Simulation summary

Formula & Symmetry & System & Functional & Remark & Net spin on the atom (in its Voronoi cell) [electrons] \\
\hline
diamond cubic Si & Fd-3m & Zn on Si's site next to interstitial Cu, charge +1, spin 1, about C3v symmetry, nucleus: Si with 4 Si at 2.35 to 2.37 Å, 2.35 Å from the atom with the most spin, mean of 6 alike & DD-PBE0 on HSE06 geometries & the ground state is unsure; probably depends on the cell's size & 0.030 \\